When C4Ga4Mo7Ta (Aem2, no. 39) (far pair) is calculated with r2SCAN-L, the density of states within about 0.4 eV of the Fermi level is 0.585 states/eV per atom.

We ran r2SCAN+SOC on Sn substituting for Bi in Hf6VBi2 (P31m) (1 in 6) and found that its density of states within about 0.4 eV of the Fermi level is 0.728 states/eV per atom.

When substitutional Ge on the Si site (site 2 of 2) in CaPd3Si2 (Imm2, no. 44) (1 in 12) is calculated with DFT-r2SCAN, the substitution energy is 0.32 eV.

When GePd2 (I4/mmm, no. 139) is calculated with r2SCAN+SOC, the density of states within about 0.4 eV of the Fermi level is 0.347 states/eV per atom.